First-principles data

Compound, Symmetry, System, Method, Remark, "Shortest Cu-I distance (among the unstrained crystal's neighbours, at the highest stress) [Å]", "Longest Cu-I distance (among the unstrained crystal's neighbours, at the highest stress) [Å]"
CuI, No. 216, [100] tensile deformation with full transverse and shear relaxation, r²SCAN, past the first instability in r2SCAN, 3.13, 3.13